Calculated properties

monoclinic CdSb2S3I2 in C2/m, No. 12 / r2SCAN+rVV10 / theoretical monolayer Eg,dir − Eg: 0.00 eV / ionisation energy of a free-standing layer: 5.81 eV / vacuum potential step across an isolated monolayer: 0.00 eV / theoretical band gap shift of the free-standing single layer relative to the bulk: -0.13 eV / 2D magnetization M2D of a freestanding layer: 0 μB per nm²
tetragonal LuInAl2 in P4/mmm, No. 123 / DFT-PBE / enthalpy of formation: -0.32 eV per atom
hexagonal LaCd2 in P6/mmm, No. 191 / DFT-r2SCAN / cell volume per atom: 26.8 Å³ per atom
tetragonal K2Au in I4/mmm, No. 139, wavelength: 633, thickness: 10 / DFT-PBE / smallest principal value of ħω_p: 1.66 eV / spectral width of the transparent region above the lowest plasmon frequency: 0.71 eV / optical reflectance for 633 nm light: 29 % / negative of the ratio of the real to the imaginary part of the permittivity at 633 nm: 0.43 / color coordinate L*: 46 / a* (redness/greenness): 26
monoclinic LaAsTe in P21/m, No. 11 / r2SCAN+D4 / enthalpy of formation: -1.48 eV per atom
tetragonal CsCd2As2 in I4/mmm, No. 139 / DFT-PBEsol / enthalpy of formation: -0.26 eV per atom
hexagonal Sr2Ag3Sb in P-6m2, No. 187 / DFT-r2SCAN / density: 6.19 g/cm^3 / formation energy with respect to competing phases: 73 meV atom⁻¹ / cohesive energy per atom: 3.00 eV per atom / electronic density of states at the Fermi level N(EF): 0.26 per eV per atom
orthorhombic TlCuO2 in Cmcm, No. 63 / vdW-DF-cx / enthalpy of formation: -0.58 eV per atom
BaMg2IrH8 in P-3m1 / r2SCAN+rVV10 / smallest principal value of ħω_p: 2.93 eV / fraction of incident solar radiation absorbed by a flat surface: 59 % / negative of the ratio of the real to the imaginary part of the permittivity at 633 nm: 0.00 / optical reflectance for 633 nm light: 3 % / visible light transmittance of a film 10 nm thick: 94 % / reflectance contrast between polarisations at 633 nm: 1 points
hexagonal ZnTeO3 in P63, No. 173 / DFT-r2SCAN / density: 5.42 g/cm^3 / formation energy with respect to competing phases: 57 meV atom⁻¹ / cohesive energy per atom: 3.72 eV per atom [measured: ZnTeO3 (Pbca): density 5.31 g/cm³ (experimental, not X-ray density)]
Y2PI2 in R-3m / r2SCAN+rVV10 / cell volume per atom: 30.5 Å³ per atom
trigonal Ir2AlSi2 in P-3m1, No. 164 / r2SCAN+rVV10 / cell volume per atom: 14.6 Å³ per atom